amorphous SiO2 with 4.1 OH per nm², MoF6 adsorbed on a full inhibitor layer of trimethoxy(propyl)silane (bound by Si(nPr)(OMe)3 + H* → SiC5H13O2* + CH4O; 2.8 per nm²), less one molecule per cell,, 1.45 nm² cell, gas at 10 Pa | transition-state theory on rev-vdW-DF2//r2SCAN+rVV10 (remark: not checked against measurements; one patch of a glass that a learned potential made; the slab has a lower form; with estimated vibrations) | log10 of the equilibrium fractional coverage by the intact molecule, ignoring reactions (400 °C) -9.0